First-principles data

formula; space group; functional; net moment [μB per atom]
cesium trifluoride (CsF3); #140; r2SCAN; 0.00
Ge3S5; #12; r2SCAN+rVV10; 0.00
yttrium chromium arsenide (YCr2As3); #193; r2SCAN+rVV10; 1.01
Hf3CdB4; R-3m; r2SCAN; 0.00
Cr2NbO6; P63/mcm; r2SCAN+U; 0.00
iron dinitride (FeN2); #205; r2SCAN; 0.60
Os2FeSi; Fm-3m; r2SCAN; 1.01
Na7LiCd4SnGe3S16; P1; r2SCAN+rVV10; 0.00